Calculated properties

Calculations on NH₃ on ruthenium(101̄5) with a chd precoverage of 1.2 per nm² (1.69 nm² cell, chd: 1,3-cyclohexadiene) with rev-vdW-DF2 yield a closest N(ads)–Ru(surf) contact of 2.20 Å and a N–H bond length in the adsorbate of 1.02 Å.